First-principles data

| compound | space group | system | method | remark | D(E) averaged from about 0.4 eV below to about 0.4 eV above E_F [states/eV per atom] |
|---|---|---|---|---|---|
| W2SeTe3 | - | neutral W vacancy (next to 2 Se, 4 Te and 2 W) in a sheet, 36-atom cell | DFT-r2SCAN | - | 0.234 |
| Al₄Cu₃La₂Zn | P4̄m2 | neutral V_Al center (site 3 of 3), 30 atoms per supercell | r2SCAN+rVV10+SOC | - | 0.584 |
| ZrTiPdIn | P4mm | - | DFT (LDA) | - | 1.058 |
| Ag₄Zn₃ | I4/mmm | neutral Ag_Zn center (next to 4 Ag and 8 Zn), 35 atoms per supercell | DFT-r2SCAN | doubtful | 0.269 |
| Hf₂NiZr | P4/mmm | - | HISS | - | 0.771 |
| PdTe4 | Pmna | - | HSE06+D3(BJ) | - | 0.380 |
| MgScRuIrZn2 | P1 | - | BLYP | - | 0.480 |
| HfSiW | Pnma | - | WC | - | 0.404 |